Computed values

## As<sub>2</sub>O<sub>9</sub>V<sub>3</sub> (space group P4bm)
r2SCAN+U results
remark: the magnetic order is undecided
largest atomic moment: 0.71 μB
magnetisation: 0.06 T
lead of parallel spins over the best other order: -6 meV per magnetic atom

## Ag2Ir2O5 (space group P2/m)
r²SCAN results
energy of formation: -0.67 eV per atom

## Bi<sub>2</sub>Fe<sub>2</sub>O<sub>5</sub> (space group Cmce)
r2SCAN+U+rVV10 results
net moment: 0.00 μB per atom

## ordered InTe<sub>0.5</sub>Se<sub>0.5</sub> (space group P-6m2)
AMSET (on r2SCAN's bands) results
mobility of electrons in the cell: 863.9 cm²/(V s)
mobility of holes in the cell: 223.5 cm²/(V s)

## Ca<sub>4</sub>CoN<sub>4</sub> (space group I4/m)
r²SCAN results
net moment: 0.00 μB per atom

## Ba<sub>2</sub>O<sub>3</sub> (space group C2/m)
r²SCAN results
energy of formation: -2.35 eV per atom

## FeIn<sub>2</sub>Te<sub>4</sub> (space group Pmn2<sub>1</sub>)
r²SCAN results
largest atomic moment: 3.32 μB
magnetisation: 0.00 T
lead of parallel spins over the best other order: -95 meV per magnetic atom

## S<sub>6</sub>Se<sub>20</sub>Sr<sub>27</sub> (space group R-3m)
r2SCANh results
density: 4.23 g/cm³
energy above competing phases: 12 meV/atom